Calculated properties

EAM (force field) gives Cu (Im-3m) an isotropic Poisson ratio (VRH) of 0.384. When Cu (fcc, Fm-3m) is measured, the Poisson's ratio is 0.34 (298 K).

r2SCAN+D3(BJ) predicts that Li3Al2 (R-3m) (+3.6% biaxial strain in the (11-20) plane) has a DOS within ~0.2 eV of EF of 0.188 states/eV per atom.

DFT-PBEsol predicts that orthorhombic CaCl2 (Pnnm) has a lowest optical phonon frequency at Γ (imaginary shown as negative) of 40.59 cm-1, a mean clamped-ion dielectric constant of 2.879 and a n_avg (long-wavelength limit, mean over directions) of 1.697. In the lab, it shows a refractive index of 1.52 (at 589 nm, 298 K).

DFT-PBEsol gives Ru5Ir (P-6m2) a cell length a of 2.697 Å, a unit cell dimension c of 12.80 Å, a D_calc of 14.36 g/cm3 and an average distance from each atom to its closest neighbor of 2.627 Å.